With DFT (LDA), we obtain for Ca4N2ClI [R-3m] (remark: doubtful: it includes the strain energy of another functional's geometry) a heat of formation of -1.92 eV/atom.
With r²SCAN+SOC, we obtain for neutral Zn on the Ga site (ZnGa) in Ir2ZnGa [P4/mmm] (32-atom cell, from the pure elements) a formation enthalpy of 0.67 eV.
With DFT-r2SCAN, we obtain for W2Ir9Pt [P4/mmm] an a-axis lattice constant of 3.874 Å and a length of lattice vector c of 11.60 Å.
Calculations on a C atom occupying a N lattice site (CN) in NaBa4B3N6 [Im-3m] (1 in 12) with TASK yield a total spin magnetic moment of the cell of 0.999 μB and a maximum site-projected spin moment of 0.330 μB.
Calculations on a Cd atom occupying a Bi lattice site (CdBi) (site 2 of 2) in Ge2Bi2Te5 [R3m] (1 in 8) with DFT-HSE06 yield a calculated largest E_g near the Fermi energy of 0.625 eV and a calculated energy gap between occupied and unoccupied states of 0.000 eV.
Calculations on Ni substituting for Zn in ZnN6 [P1] (1 in 4) with DFT-r2SCAN yield a total spin magnetic moment of the cell of 2 μB and a maximum site-projected spin moment of 1.574 μB.
Calculations on an I atom occupying a Te lattice site (ITe) in HfSTe [P-3m1] (1 in 8) with r²SCAN+D3(BJ) yield a density of electronic states g(E) within roughly 0.4 eV on either side of the Fermi level of 0.313 states/eV per atom.
Calculations on Au3Ag2In(001) [P2/m] (6.4 Å film) with DFT-r2SCAN (remark: doubtful: the k-mesh, or the interpolation on it, may be too coarse) yield a vacuum work function of 4.53 eV.